Simulation summary

Crystal	Symmetry	System	Functional	Remark	E − E(P1 order, 89% unlike pairs) [meV/atom]
Se5 Te4	P1	P1 ordering, 44% unlike pairs	PBE+D3	doubtful: it includes the strain energy of another functional's geometry	24.96